DFT results

With PBE0-D3(BJ)//ωB97X-D3(BJ), we obtain for the gas-phase ion-pair formation e⁻ + AgCl(PH3) → Ag(PH3)⁺ + Cl⁻ + e⁻ (remark: not checked against measurements) a thermochemical threshold energy at 0 K of 6.59 eV. Calculations on the surface reaction Al(CH3)2* + TiI4* ⟶ Al(CH3)2I* + TiI3* on the Al-terminated Al3Ti(110) slab with harmonic transition-state theory on RPBE//rev-vdW-DF2 (remark: the saddle is only one stage's, and another may be higher; DFT didn't follow the whole path; further bonds break past the saddle) yield a log10 of the forward rate constant in s⁻¹ (200 °C, per site at unit coverages) of 8.2, a log10 of the forward rate constant in s⁻¹ (300 °C, per site at unit coverages) of 8.8 and a log10 of the forward rate constant in s⁻¹ (400 °C, per site at unit coverages) of 9.3. Calculations on the reaction [S]* + HfCp(NMe2)3 → NMe2* + [S]Hf(C5H5)(NMe2)2* (HfCp(NMe2)3 = (cyclopentadienyl)tris(dimethylamido)hafnium) at a full inhibitor layer of benzenethiol (bound by PhSH → C6H5* + S* + ½ H2; 1.9 per nm²) on bare Ru(0001) (1.57 nm² cell) with rev-vdW-DF2//r2SCAN+rVV10 (remark: not checked against measurements; from a constrained structure, not a true saddle) yield a transition-state energy (relative to the separated reactants) of 1.18 eV and an activation barrier (from the adsorbed state) of 1.98 eV. Calculations on gaseous YI2(OH)⁺ (doublet, rearranged, cation of: hydroxodiiodoyttrium) with ωB97X-D3(BJ) yield a shortest Y-I distance of 2.829 Å and a Y-O distance of 1.932 Å. Calculations on the transition state of oxygen in-diffusion at the Al–Rh-terminated RhAl(110) surface (the most weakly bound atom of an adsorbed layer of 5.3 O atoms/nm² (4 per cell), with the others left on the surface, between its most stable site up to 2.15 Å deep and that 2.15 to 4.3 Å deep) with rev-vdW-DF2 yield a largest displacement of a host atom (in the cell, from all its O atoms together) of 0.43 Å and a strain energy of the host lattice (in the cell, from all its O atoms together) of 2.21 eV. Calculations on an In atom (bonded to 5 O at 2.05 to 2.13 Å) in amorphous mixed oxide of indium, gallium and zinc in the atomic proportions 1:1:2 (pristine, quenched model 5) with HSE06 on r2SCAN geometries (remark: such values missed their lab check, which had only other elements; a learned potential made the glass) yield a quadrupole coupling C_Q of ¹¹⁵In of -198 MHz. With r2SCAN molecular dynamics, we obtain for the As knock-on in gallium arsenide in No. 216 (144-atom simulation box at 0 K, one trajectory at recoil energy 15.7 eV, 4 bonded Ga neighbours, knock-on along [0.17 -1 0.01] at 48° to the direction towards one of them, Ga atom 4.4 Å forward along the recoil axis and 1.6 Å off it) a distance of the struck atom from its site (at 59.62 fs) of 2.84 Å, a distance of the struck atom from its site (at 91.76 fs) of 3.52 Å, a distance of the struck atom from its site (at 133.45 fs) of 3.99 Å, a distance of the struck atom from its site (at 200.95 fs) of 4.76 Å, a distance of the struck atom from its site (at 305.5 fs) of 5.37 Å and a distance of the struck atom from its site (at 455.5 fs) of 4.97 Å. Calculations on the Σ43 (556)[1-10] symmetric tilt grain boundary in bcc Mo with RPBE (remark: the same calculation in r2SCAN missed its lab check) yield a grain boundary energy of 1.849 J/m². Calculations on the reaction GeH3Br(g) → GeH3(g) + Br(g) with CCSD(T)//ωB97X-D3(BJ) (remark: not checked against measurements) yield a bond dissociation energy at 0 K of 3.47 eV. Calculations on substitutional chromium on the tantalum site in θ-tantalum nitride in No. 187 with PBEsol (remark: not checked against measurements) yield a lowest principal value of the elastic dipole (positive if it expands the crystal) of -14.6 eV, a middle principal value of the elastic dipole (positive if it expands the crystal) of -9.2 eV and a highest principal value of the elastic dipole (positive if it expands the crystal) of -9.2 eV. With PBEsol + defect scattering theory, we obtain for dinickel silicide in No. 62 (remark: not checked against measurements) a residual resistivity per at.% of excess Ni (dilute limit, with Ni on Si's site as the compensating defect) of 18.5 μΩ cm and a residual resistivity per at.% of excess Si (dilute limit, with Ni vacancy as the compensating defect, at the 4c Ni site whose nearest neighbor is Si at 2.29 Å) of 29.5 μΩ cm. Calculations on the C_Mo defect 2.4 Å beneath the Si-terminated (110) surface of Mo3Si with rev-vdW-DF2 (remark: this method missed its lab check on pure metals; a host atom moved far off its site) yield a substitution energy (C taken from gaseous CH4 minus 2 H2, Mo returned to solid Mo) of 3.93 eV and a segregation energy (from the like site 4.1 Å deep, negative if this site is favored) of -0.11 eV.